Computed values

r2SCAN+rVV10 predicts that the reaction [C2H5S]* + HfCl4 → Cl* + [C2H5S]HfCl3* at a full inhibitor layer of diethyl sulfide (bound by Et2S → C2H5S* + C2H5*; 2.7 per nm²) on clean (110) surface of tungsten (1.48 nm² of surface per supercell) (remark: not checked against measurements; the separated products may be too high) has a reaction energy (from the separated reactants to the separated products) of 1.66 eV.
one-shot HSE06 on r2SCAN+rVV10 orbitals and geometries predicts that a free-standing (111) slab of monoclinic (P21/c) Hf0.5Zr0.5O2 with 5 cation layers (clean slab, biaxial strain ε = -1.5%, Hf planes alternating with Zr planes) (remark: not checked against measurements) has a surface energy (mean of both faces, relative to the equally strained crystal) of 1.23 J/m2, an energy relative to the bulk monoclinic (P21/c) phase without strain of 384.8 meV per cation and an energy of the equally strained crystal that it was cut from relative to the bulk monoclinic (P21/c) phase without strain of 20.7 meV per cation.
ωB97M-V//ωB97X-D3(BJ) predicts that gaseous CoCp(CO)(PH3) (name: carbonyl(cyclopentadienyl)(phosphine)cobalt) (remark: not checked against measurements; the double hybrid and the other functionals disagree) has a vertical ionization energy of 6.56 eV and an adiabatic ionization energy of 6.13 eV.
LDA predicts that polar o-Hf0.5Zr0.5O2 with 6.25% of the cations replaced by Ti (in-plane cell vectors of the polar phase's (001) plane scaled by +2% biaxial strain, own orientation of lowest energy, one special quasi-random Hf15Zr15Ti2O64 cell) (remark: not checked against measurements) has an energy relative to the polar Pca21 film of -11.1 meV per formula unit.
r²SCAN gives a Zn atom (neighbours O at 1.84, 1.87 and 1.96 Å; nearest metal Ga at 3.05 Å; 2.42 Å from the defect) at an O vacancy (charge +2; the missing O was bonded to 2 In and 1 Zn; nearest metals In at 1.9 Å, In at 2.3 Å, Zn at 2.4 Å, Ga at 3.4 Å and Ga at 3.5 Å) in amorphous InGaZnO4 (a-InGaZnO4) (remark: not checked against measurements; a learned potential made the glass; includes a lasting rearrangement of the glass; without the cell's charged background, about 0.2 eV higher per unit of positive charge; with the core hole its sign may differ) an initial-state Zn 1s binding-energy shift (relative to its element's mean in the defect-free film) of 0.81 eV and an initial-state Zn 1s binding-energy shift (relative to the same atom without the defect) of 1.23 eV.
transition-state theory on r2SCAN+rVV10 gives the reaction Si(SiH3)4(g) → Si(SiH3)3* + SiH3* (dissociative adsorption) at two neighbouring rebonded atoms at a step's foot (bare Si and bare Si) on otherwise hydrogen-covered silicon (001)-(2×1) surface with SB steps in the rebonded configuration (slab model with a 4.73 nm² lateral cell) (remark: this method missed its lab check on barriers; a barrierless path may exist) a log10 of the rate constant of crossing the barrier in s⁻¹ (from the adsorbed state, 400 °C) of 9.3, a log10 of the rate constant of crossing the barrier in s⁻¹ (from the adsorbed state, 600 °C) of 10.1, a log10 of the rate constant of crossing the barrier in s⁻¹ (from the adsorbed state, 800 °C) of 10.5 and a log10 of the rate constant of crossing the barrier in s⁻¹ (from the adsorbed state, 1000 °C) of 10.9.
r2SCAN+SOC + Boltzmann transport with a constant mean free path predicts that tetragonal Ru2Al3 (No. 139) (r2SCAN lattice parameters and atomic positions) (remark: not checked against measurements) has a transverse orbital magnetoresistance Δρ/ρ (averaged over three axes, with field times mean free path at 100 T nm) of 0.47 %, a transverse orbital magnetoresistance Δρ/ρ (averaged over three axes, with field times mean free path at 1000 T nm) of 24 %, a longitudinal orbital magnetoresistance Δρ/ρ (averaged over three axes, with field times mean free path at 100 T nm) of 0.12 % and a longitudinal orbital magnetoresistance Δρ/ρ (averaged over three axes, with field times mean free path at 1000 T nm) of 6.9 %.
r²SCAN gives tetragonal (P42/nmc) ZrO2:In with In at a cation-site fraction of 6.25% and compensating V_O at an O-site fraction of 1.56% (fully relaxed, single Zr30In2O63 SQS) (remark: not checked against measurements) a shortest edge of the pseudocubic cell of 5.098 Å, a middle edge of the pseudocubic cell of 5.100 Å and a longest edge of the pseudocubic cell of 5.220 Å.
r²SCAN gives one excess Na atom in amorphous Si-rich silicon nitride (SiN) hydrogenated to 13 at.% H (q = +1, E_F = E_g/2 above the VBM, average of the lowest-energy sites of all cells) (remark: not checked against measurements; the glass is a bond-switching model) a solution energy (against bulk Na) of -0.80 eV and a solution energy (against a free Na atom) of -1.87 eV.
HSE gives a boron-for-hafnium substitution in 1T-HfS2 (No. 164) a distance from the B atom to its nearest neighbour, S (charge +1) of 1.83 Å, a displacement of the B atom from the lattice site (charge +1) of 1.34 Å, a distance from the B atom to its nearest neighbour, S (charge -1) of 1.84 Å and a displacement of the B atom from the lattice site (charge -1) of 1.23 Å.
r2SCAN ΔSCF on r2SCAN+rVV10 geometries predicts that a C atom (bonded to H and 2 C, and to 2 Ru and Al of the surface; one of 3 alike) of intact adsorbed NiCp2 on clean RuAl(110) surface (coverage 1.00 × 10¹⁴ cm⁻²) (remark: not checked against measurements; partly dissociated, with a bond stretched by over 18%) has a core-level C 1s binding-energy shift (relative to C bonded to 4 H in gaseous CH4, after adding the adsorbate-free surface's work function) of -1.34 eV, an initial-state part of the C 1s shift (relative to C bonded to 4 H in gaseous CH4, after adding the adsorbate-free surface's work function) of 2.96 eV and a final-state (screening) part of the C 1s shift (relative to C bonded to 4 H in gaseous CH4, after adding the adsorbate-free surface's work function) of -4.30 eV.
r2SCAN ΔSCF on HSE06 geometries gives an O atom (bonded to 3 Al at 1.77 to 1.86 Å; 3.3 Å from the defect's centre; 2.4 Å into the amorphous Al2O3 from the interface) at an O vacancy with added 2 H (charge +2; 0.9 Å into the amorphous InGa3Zn2O8 from the interface) in a stack of amorphous Al2O3 on amorphous InGa3Zn2O8 (remark: atoms' shifts narrowly missed their lab check; one small model of the interface; includes a wider rearrangement of the stack) a core-level O 1s binding-energy shift (relative to the same atom without the defect) of 0.86 eV.
GGA-PBEsol predicts that a random distribution of carbon vacancies in cubic TiC (No. 225) (defect-to-lattice-site ratio 12.0:100, corresponding to 24% of the carbon positions) has a density of states at the Fermi level of 0.39 states/(eV atom).
r2SCAN-D4//ωB97X-D3(BJ) predicts that H⁻ formation from gaseous MoHF3 by electron-induced ion-pair dissociation, leaving MoF3⁺ (remark: not checked against measurements) has a thermochemical threshold energy at 0 K of 11.17 eV.
rev-vdW-DF2 predicts that the reaction Al(CH3)2(Cp)* → Al(CH3)2* + (Cp)* on Al-terminated Al3Ti(110) (remark: a reactant or product has no intact minimum) has a Al-C distance in the transition state (breaking bond) of 2.50 Å, a magnitude of the transition state's imaginary frequency (rigid slab) of 41 cm-1 and a net Bader charge on the adsorbate in the transition state of -0.53 e.
HSE06-D3(BJ)//r2SCAN+rVV10 predicts that the etch step (*Ge)2(*GeF)GeF + F2(g) → (*Ge)2GeF2 + *GeF2 (F2 breaking the Ge-Ge dimer bond) on F/Ge(100)-(2×1) with F-Ge-Ge-F dimers (simulation box with 1.28 nm² in-plane area) (remark: its k-points omit Γ, so the gap may be too wide) has a calculated gap of the thin slab with its surface states (before the step) of 1.74 eV, a highest occupied level of the slab (before the step, relative to vacuum) of -7.59 eV, a lowest unoccupied level of the slab (before the step, relative to vacuum) of -5.85 eV, a calculated gap of the thin slab with its surface states (after the step, with any gaseous product gone) of 1.75 eV, a highest occupied level of the slab (after the step, with any gaseous product gone, relative to vacuum) of -7.61 eV and a lowest unoccupied level of the slab (after the step, with any gaseous product gone, relative to vacuum) of -5.86 eV.
r2SCAN-D4//ωB97X-D3(BJ) gives the gas-phase reaction HfCpCl3 + SiH(NH2)3 → HfHCpCl2 + SiCl(NH2)3 (second reactant: a molecular model of a hydride on nitride; surface modeled: silicon nitride) (remark: not checked against measurements) a reaction enthalpy at 298 K of 76.5 kJ/mol.
r²SCAN predicts that Heusler Cu2ZrAl (Fm-3m) (r2SCAN structure) has a product ρλ of resistivity and mean free path (constant mean free path) of 12.3 ×10⁻¹⁶ Ω m².
HISS + transition-state theory with a kT/h prefactor gives a Si dangling bond with three Si back-bonds in the near-interface region of Si(001) covered by HfO2 (0.6 Å into the Si from interface 1, the upper (001) face of Si against HfO2, total charge 0, reaction: Si• + H2O → Si-OH + H) (remark: one path at one site in one model; the released atom ends up bonded, not free; an end point may not be fully relaxed; more than one step, with one saddle converged; not checked against measurements) a log10 of the zero-point-corrected forward rate per second (at 125 °C) of -4.9, a log10 of the zero-point-corrected forward rate per second (at 400 °C) of 2.6, a log10 of the zero-point-corrected reverse rate per second (at 125 °C) of -1.3 and a log10 of the zero-point-corrected reverse rate per second (at 400 °C) of 4.7.
r²SCAN predicts that the lithium-nitrogen pair (Li_Zn–N_O) in wurtzite ZnO (charge -1, C3v symmetry, local vibrational mode: the 4th highest of 4, in a phonon gap) (remark: its lab check passed, but had no case like this) has a harmonic wavenumber of 319 cm-1.
r2SCAN + one-dimensional multiphonon theory with HSE06 coupling predicts that the boron interstitial in zinc-blende SiGe (No. 216) (ordered-alloy cell, spin magnetization 1 μB with defect charge 0 and 0 μB with defect charge -1, defect charge 0 taken in a metastable atomic arrangement) (remark: one charge is never the lowest (negative U); from an extrapolated curve; other routes probably dominate; near or past the s-wave limit, so it only shows fast capture; such values missed their lab check badly, and real capture can be far faster) has a direct multiphonon capture cross-section at 300 K (hole capture at charge -1) of 2.9e-13 cm².
r2SCAN+rVV10//rev-vdW-DF2 gives the reaction CH2N* → HCN* + H* on Si-terminated TiSi(210) (axes b < c < a) (remark: the same calculation in rev-vdW-DF2 missed its lab check) an activation barrier from the adsorbed reactant of 1.40 eV.
LAK on r2SCAN geometries gives an O atom (bonded to 2 In, 1 Ga and 1 Zn; 3.00 Å from the defect) at an O vacancy holding two H (charge 0; as two H on metals; the missing O was bonded to 1 In and 2 Ga; nearest metals Ga at 1.8 Å, In at 2.1 Å, Ga at 2.5 Å, Zn at 3.3 Å and Ga at 3.4 Å) in amorphous In-Ga-Zn oxide (In:Ga:Zn = 2:3:1) (remark: such values missed their lab check; a learned potential made the glass) a quadrupole coupling C_Q of ¹⁷O of -2.89 MHz.
PBEsol ΔSCF on r2SCAN+rVV10 geometries predicts that an O atom (in ClMoO2; bonded to Mo, and to Zr of the surface) of the adsorbed product of the step O-H* + MoO2Cl2 → O-MoO2Cl* + HCl on ZrO2(001) (monoclinic, hydroxylated, bridging OH at 7.5 nm⁻²) (coverage 0.93 × 10¹⁴ cm⁻²) (remark: its lab check passed, but had no case like this; the product may have lower forms) has a core-level O 1s binding energy (from the vacuum level of the adsorbate-free surface, calibrated to one measured line) of 535.91 eV and a core-level O 1s binding-energy shift (relative to the substrate's own line) of 0.78 eV.